{"compound": "pristine α-Al2O3(0001)", "system": "surface O atom (bonded to 2 Al, and to Si of the adsorbate; 0.2 Å above the adsorbate-free surface's top heavy atom) beside intact adsorbed trisilylamine, coverage = 0.73/nm2", "method": "r²SCAN ΔSCF on r²SCAN+rVV10 geometries", "remark": "its lab check passed, but had no case like this; at best metastable, as a reacted form is lower", "EB(O 1s) (adsorbate-free surface E_vac = 0, calibrated to one experimental line) [eV]": 537.09, "O 1s core-level shift with respect to the substrate line [eV]": 1.75, "O 1s initial-state shift vs. the substrate line [eV]": 1.64, "final-state contribution to the O 1s core-level shift relative to the substrate peak [eV]": 0.11}
{"compound": "α-quartz SiO2(0001) with 9.7 geminal silanols per nm²", "system": "ordered monolayer of the silanetriol C12H28O3Si (O-H* + R-Si(OH)3 → O-Si(OH)2R* + H2O, R = dodecyl)", "method": "rev-vdW-DF2", "remark": "this kind of calculation missed its lab check; the silanes aren't cross-linked; at one density or more, includes a rearrangement of the surface", "preferred areal density based on per-molecule energy (3.25 versus 4.87) [molecules/nm²]": 4.87}